Computed values

| Crystal | Symmetry | Functional | Mean atomic volume [Å3/atom] |
|---|---|---|---|
| BaTaP2 | R-3m | PET-OMat-S (machine-learned potential) | 23 |
| SrLaRu2Ge2 | P4mm | DFT (LDA) | 21 |
| TaTcIrAl | F-43m | LAK | 15 |
| Ti3Mo5 | Imm2 | PET-OMAD-S (machine-learned potential) | 15 |